r2SCAN+rVV10 gives monoclinic Sc4 Si1 Te3 in P2/c, No. 13 a width of the hyperbolic range of photon energy of 0.00 eV, a chroma C* of 5, a lightness L* of 67, a redness a* of -1, a yellowness b* of 5 and a least plasma energy over polarisations of 2.30 eV.
DFT-r2SCAN gives beta-Mn-type Mo3Co2N a width of the hyperbolic range of photon energy of 0.00 eV, a chroma C* of 2, a lightness L* of 83, a redness a* of 0.00, a yellowness b* of 2 and a least plasma energy over polarisations of 1.71 eV.